Relaxed structures from a DFT study of atomic H adsorbed on Al-terminated Al3Ti(110) precovered with 10.7 C per nm²

They can include metastable forms and reference structures, such as a clean host or a free molecule. Learned potentials proposed many of the starting structures, and made any amorphous part.

A slab (Al66C15HTi18), relaxed in rev-vdW-DF2 with the first 48 atoms held:
100
Lattice="10.842 0 0 -2.7105 12.9145 0 0 0 22.5" pbc="T T F"
Al 1.355 2.152 6
Al 4.066 2.152 6
Al 6.776 2.152 6
Al 9.487 2.152 6
Al -1.355 6.457 6
Al 1.355 6.457 6
Al 4.066 6.457 6
Al 6.776 6.457 6
Al -1.355 10.762 6
Al 1.355 10.762 6
Al 4.066 10.762 6
Al 6.776 10.762 6
Al 0 0 7.355
Ti 2.711 0 7.355
Al 5.421 0 7.355
Ti 8.132 0 7.355
Ti 0 4.305 7.355
Al 2.71 4.305 7.355
Ti 5.421 4.305 7.355
Al 8.132 4.305 7.355
Al 0 8.61 7.355
Ti 2.711 8.61 7.355
Al 5.421 8.61 7.355
Ti 8.131 8.61 7.355
Al 1.355 2.152 8.71
Al 4.066 2.152 8.71
Al 6.776 2.152 8.71
Al 9.487 2.152 8.71
Al -1.355 6.457 8.71
Al 1.355 6.457 8.71
Al 4.066 6.457 8.71
Al 6.776 6.457 8.71
Al -1.355 10.762 8.71
Al 1.355 10.762 8.71
Al 4.066 10.762 8.71
Al 6.776 10.762 8.71
Ti 0 0 10.066
Al 2.711 0 10.066
Ti 5.421 0 10.066
Al 8.132 0 10.066
Al 0 4.305 10.066
Ti 2.71 4.305 10.066
Al 5.421 4.305 10.066
Ti 8.132 4.305 10.066
Ti 0 8.61 10.066
Al 2.711 8.61 10.066
Ti 5.421 8.61 10.066
Al 8.131 8.61 10.066
Al 6.627 10.738 11.238
Al 6.7 2.107 11.35
Al -1.315 10.732 11.256
Al 1.296 2.171 11.367
Al 4.003 2.194 11.425
Al 9.453 6.59 11.393
Al 1.386 10.732 11.436
Al 4.027 10.734 11.445
Al 9.389 2.077 11.535
C 9.493 4.412 11.542
Al 1.32 6.39 11.506
Al 6.666 6.533 11.487
Al 4.005 6.675 11.619
Ti 5.564 4.277 12.699
Al -0.085 8.753 12.745
Al 5.114 0.126 12.778
Ti 8.097 9.021 12.825
Al 7.993 12.165 12.873
Ti -0.213 12.574 12.946
Ti 5.239 12.701 12.86
Ti 0.025 3.992 13.056
Al 2.699 4.394 13.09
Al 8.251 4.556 13.103
Al 5.265 8.831 13.089
C 9.259 7.405 13.177
C 3.543 1.358 13.286
C -1.397 10.546 13.317
C 6.755 5.746 13.538
C 1.511 11.343 13.544
C 1.12 5.647 13.617
C 3.899 7.536 13.612
C 4.527 10.789 13.604
Ti 2.666 9.69 13.793
Al 7.537 2.221 13.899
Al 1.897 2.032 14.129
C 9.291 3.19 14.134
Al 10.007 1.372 14.183
C 0.865 0.392 14.32
C 4.322 4.231 14.273
Al 2.196 7.092 14.279
C 6.828 8.819 14.346
C 6.295 0.789 14.365
Al 4.838 2.294 14.388
Al 4.976 6.093 14.43
Al -0.319 6.82 14.525
Al 7.777 7.113 14.53
C 0.902 8.527 14.565
Al 6.397 10.706 14.625
Al 0.203 10.374 14.835
Al 3.351 11.853 14.948
Al -1.967 11.562 15.307
H 9.073 6.658 15.704

A slab (Al66C15HTi18), relaxed in rev-vdW-DF2 with the first 48 atoms held:
100
Lattice="10.842 0 0 -2.7105 12.9145 0 0 0 22.5" pbc="T T F"
Al 1.355 2.152 6
Al 4.066 2.152 6
Al 6.776 2.152 6
Al 9.487 2.152 6
Al -1.355 6.457 6
Al 1.355 6.457 6
Al 4.066 6.457 6
Al 6.776 6.457 6
Al -1.355 10.762 6
Al 1.355 10.762 6
Al 4.066 10.762 6
Al 6.776 10.762 6
Al 0 0 7.355
Ti 2.711 0 7.355
Al 5.421 0 7.355
Ti 8.132 0 7.355
Ti 0 4.305 7.355
Al 2.71 4.305 7.355
Ti 5.421 4.305 7.355
Al 8.132 4.305 7.355
Al 0 8.61 7.355
Ti 2.711 8.61 7.355
Al 5.421 8.61 7.355
Ti 8.131 8.61 7.355
Al 1.355 2.152 8.71
Al 4.066 2.152 8.71
Al 6.776 2.152 8.71
Al 9.487 2.152 8.71
Al -1.355 6.457 8.71
Al 1.355 6.457 8.71
Al 4.066 6.457 8.71
Al 6.776 6.457 8.71
Al -1.355 10.762 8.71
Al 1.355 10.762 8.71
Al 4.066 10.762 8.71
Al 6.776 10.762 8.71
Ti 0 0 10.066
Al 2.711 0 10.066
Ti 5.421 0 10.066
Al 8.132 0 10.066
Al 0 4.305 10.066
Ti 2.71 4.305 10.066
Al 5.421 4.305 10.066
Ti 8.132 4.305 10.066
Ti 0 8.61 10.066
Al 2.711 8.61 10.066
Ti 5.421 8.61 10.066
Al 8.131 8.61 10.066
Al -1.29 10.692 11.214
Al 4.128 10.71 11.209
Al 6.777 2.094 11.42
Al 4.053 2.203 11.352
Al 9.491 2.223 11.409
Al 1.327 6.409 11.407
Al 6.673 6.447 11.362
Al 1.373 10.698 11.352
Al 6.813 10.72 11.354
Al 1.398 2.147 11.483
C 9.435 4.408 11.54
Al 4.001 6.613 11.513
Al 9.394 6.654 11.579
Ti 5.493 4.221 12.671
Al 5.59 8.486 12.782
Al 1.583 12.853 12.761
Al 7.003 12.862 12.8
C 8.295 1.392 12.941
Ti 0.092 4.233 12.948
Al 2.704 4.489 12.921
Al 0.186 8.37 12.852
C 2.832 1.317 12.951
Ti -1.204 12.579 13.136
Ti 4.236 12.615 13.114
Al 8.151 4.46 13.2
Ti 3.054 9.475 13.339
C 6.657 5.783 13.361
Ti 8.513 9.445 13.356
C 1.211 5.822 13.455
C -1.453 7.424 13.55
C 3.977 7.525 13.497
Al 6.843 2.232 14.099
Al 1.453 2.18 14.18
C 4.212 4.193 14.202
C 5.514 0.793 14.343
Al 4.119 2.239 14.292
Al 7.598 7.187 14.306
C 1.403 8.948 14.291
C 6.807 8.959 14.257
C 4.029 10.935 14.34
C 0.091 0.748 14.384
Al 9.55 2.203 14.418
Al 4.918 6.037 14.429
Al 2.227 7.199 14.355
C -1.383 10.891 14.381
C 9.635 4.157 14.467
Al -0.468 6.06 14.747
Al 0.515 10.62 14.7
Al 5.922 10.634 14.693
Al 8.052 11.921 15.33
Al 2.627 11.973 15.295
H 0.035 6.462 16.218

A slab (Al66C15Ti18), relaxed in rev-vdW-DF2 with the first 48 atoms held:
99
Lattice="10.842 0 0 -2.7105 12.9145 0 0 0 22.5" pbc="T T F"
Al 1.355 2.152 6
Al 4.066 2.152 6
Al 6.776 2.152 6
Al 9.487 2.152 6
Al -1.355 6.457 6
Al 1.355 6.457 6
Al 4.066 6.457 6
Al 6.776 6.457 6
Al -1.355 10.762 6
Al 1.355 10.762 6
Al 4.066 10.762 6
Al 6.776 10.762 6
Al 0 0 7.355
Ti 2.711 0 7.355
Al 5.421 0 7.355
Ti 8.132 0 7.355
Ti 0 4.305 7.355
Al 2.71 4.305 7.355
Ti 5.421 4.305 7.355
Al 8.132 4.305 7.355
Al 0 8.61 7.355
Ti 2.711 8.61 7.355
Al 5.421 8.61 7.355
Ti 8.131 8.61 7.355
Al 1.355 2.152 8.71
Al 4.066 2.152 8.71
Al 6.776 2.152 8.71
Al 9.487 2.152 8.71
Al -1.355 6.457 8.71
Al 1.355 6.457 8.71
Al 4.066 6.457 8.71
Al 6.776 6.457 8.71
Al -1.355 10.762 8.71
Al 1.355 10.762 8.71
Al 4.066 10.762 8.71
Al 6.776 10.762 8.71
Ti 0 0 10.066
Al 2.711 0 10.066
Ti 5.421 0 10.066
Al 8.132 0 10.066
Al 0 4.305 10.066
Ti 2.71 4.305 10.066
Al 5.421 4.305 10.066
Ti 8.132 4.305 10.066
Ti 0 8.61 10.066
Al 2.711 8.61 10.066
Ti 5.421 8.61 10.066
Al 8.131 8.61 10.066
Al 6.638 10.739 11.233
Al 6.698 2.097 11.333
Al -1.314 10.737 11.254
Al 1.295 2.166 11.354
Al 4.001 2.187 11.437
Al -1.376 6.581 11.404
Al 1.392 10.736 11.432
Al 4.033 10.743 11.44
C 9.489 4.421 11.547
Al 1.338 6.384 11.498
Al 6.674 6.539 11.456
Al 9.389 2.094 11.558
Al 4.018 6.684 11.615
Ti 5.598 4.274 12.691
Al 5.13 0.121 12.788
Al -0.073 8.77 12.774
Ti 8.104 9.025 12.798
Al 8.007 12.177 12.863
Ti -0.197 12.58 12.94
Ti 5.246 12.709 12.86
Ti 0.065 3.997 13.032
Al 2.743 4.391 13.095
Al 5.281 8.848 13.071
Al 8.315 4.619 13.169
C -1.545 7.41 13.206
C 3.572 1.357 13.31
C -1.38 10.554 13.312
C 6.762 5.776 13.452
C 1.516 11.343 13.535
C 1.169 5.654 13.571
C 3.935 7.538 13.6
C 4.542 10.806 13.585
Ti 2.682 9.713 13.803
Al 7.542 2.252 13.86
Al 1.91 2.037 14.116
C 9.321 3.166 14.101
Al 10.013 1.353 14.209
Al 2.227 7.105 14.246
C 0.881 0.395 14.315
C 4.37 4.239 14.282
C 6.844 8.84 14.32
C 6.34 0.791 14.351
Al 4.871 2.3 14.393
Al 5.018 6.106 14.426
Al -0.278 6.788 14.537
Al 7.755 7.119 14.545
C 0.943 8.54 14.558
Al 6.413 10.717 14.614
Al 0.23 10.382 14.852
Al 3.408 11.863 14.972
Al -1.945 11.557 15.289
